CuAgGa₄As₂Te₄ in C222; PBEsol (remark: doubtful: it relaxed to a cell whose proportions differ from the given one's by over 8%); polycrystalline shear wave velocity 2.065 km/s; elastic Debye temperature θ_D 230.7 K
AuAl in I4/mcm, (101) slab, 10.5-Å-thick slab; r2SCAN+SOC; density of states within about 0.2 eV of the Fermi energy 0.332 states/eV per atom
Ga₄N₂PAs in Cm, (010) slab, 7.1-Å-thick slab; r2SCAN; IP 5.33 eV
alpha-titanium(III) chloride, freestanding sheet, thickness 1 layer; r2SCAN+D3(BJ) (remark: doubtful: the cells may be in different spin or electronic states, so their differences needn't come from the stated change); energy of cleavage 0.14 J/m^2
Sc₅Zr₃N₈ in R3̄m; r2SCAN; lattice parameter a 6.418 angstrom; unit-cell parameter c 15.71 angstrom
NbV₂Ga₂ in P4/mbm, neutral Nb-on-vanadium antisite, supercell of 30 atoms; HSE06; density of states within about 0.4 eV of the Fermi energy 0.391 states/eV per atom
WMoSiGe3 in Amm2, neutral W-on-Mo antisite, 36-atom cell; r2SCAN; average outward displacement of the defect's nearest neighbors 0.002 angstrom; largest displacement magnitude among host-lattice atoms 0.005 angstrom
CuSn4 in P4/nbm, (101) surface, 4.3 Å film; r2SCAN; E_surf 0.39 J/m^2